First-principles data

Crystal  Space group  System  Method  Remark  Result
wurtzite AlN co-doped with Zn (8.33% of cation sites) and Zr (8.33% of cation sites)  -  (0001) film at +2% biaxial strain, one quasi-random Al40Zn4Zr4N48 cell  r2SCAN+rVV10  -  average Born effective charge of Al perpendicular to the c axis 2.59 e; mean Z*zz of Al (z ∥ c) 2.77 e; average Born effective charge of Zn perpendicular to the c axis 1.86 e; mean Z*zz of Zn (z ∥ c) 2.02 e; average Born effective charge of Zr perpendicular to the c axis 3.77 e; mean Z*zz of Zr (z ∥ c) 4.48 e
Ag  Fm-3m  free-standing 0.62 nm thick (100) film, 3 atomic layers  RPBE on rescaled r2SCAN geometries  this method missed its lab check on elements' work functions  Φ 4.06 eV
splitting of SiH(CH3)3* into co-products SiH(CH3)2* and CH3* on the (0001) face of ruthenium  -  -  optB88-vdW//rev-vdW-DF2  not checked against measurements  ΔrE for separately adsorbed species -1.54 eV
diamond cubic Si  Fd-3m  In on Si's site next to a vacancy of Si, net spin 1 μB at charge 0 and 2 μB at charge -1  DD-r2SCAN  it has rearranged away from the named sites; the spin is unsure; other motions may carry the capture; such barriers missed their lab check, and real ones can be far lower  Marcus barrier height for hole trapping at the defect with charge -1 2.28 eV
pristine tungsten (110) substrate  -  surface W atom (bonded to 2 H and 10 W, and to C of the adsorbate; level with the adsorbate-free surface's top heavy atom) beside reacted Hf(NMe2)4 (split into C8H23HfN4 (on W) and H (on W)), coverage 0.88 per nm²  r2SCAN ΔSCF on r2SCAN+rVV10 geometries  its lab check passed, but had no case like this; other products may be lower  W 4f7/2 XPS peak position on a Fermi-referenced binding-energy scale calibrated with one measured line 31.31 eV; W 4f7/2 chemical shift referenced to the substrate's own W 4f7/2 line -0.08 eV; initial-state contribution to the W 4f7/2 core-level shift relative to the substrate peak 0.05 eV; final-state contribution to the W 4f7/2 core-level shift relative to the substrate peak -0.13 eV
h-BN-like GaN with 8.33% La substitution on the cation sublattice, layers constrained to be planar  -  stress-free, one quasi-random Ga44La4N48 cell  r2SCAN+rVV10  -  ECN of Ga 3.6; average bond length lav of Ga 1.950 angstrom; ECN of La 4.4; average bond length lav of La 2.335 angstrom; ECN of N 3.3; average bond length lav of N 1.952 angstrom
bare TiN(100) surface  -  reaction [CH3O]* + Ru(dmbd)(CO)3 → [CH3O]Ru(dmbd)(CO)2* + CO (Ru(dmbd)(CO)3 = tricarbonyl(2,3-dimethylbutadiene)ruthenium) at a full inhibitor layer of trimethoxy(propyl)silane (bound by Si(nPr)(OMe)3 → SiC5H13O2* + CH3O*; 1.7 per nm²), 1.78 nm² cell  r2SCAN+rVV10  not checked against measurements  transition-state energy relative to the separated reactants 1.83 eV; reaction energy before product desorption, relative to the separated reactants 1.03 eV; overall energy change of reaction from isolated reactants to isolated products 1.06 eV
rutile SnO2  P42/mnm  N on O's site next to interstitial H, charge +1, spin 1/2, about Cs symmetry, nucleus: O with 3 Sn at 2.05 to 2.09 Å, 2.9 Å from the atom with the most spin, mean of 2 alike  r2SCAN on HSE06 geometries  a lower, rearranged state exists; in a test radical the isotropic part was over 25% off the all-electron value  ¹⁷O isotropic hyperfine coupling constant -2.77 MHz; anisotropic ¹⁷O hyperfine coupling constant b (A∥ = a + 2b) -3.26 MHz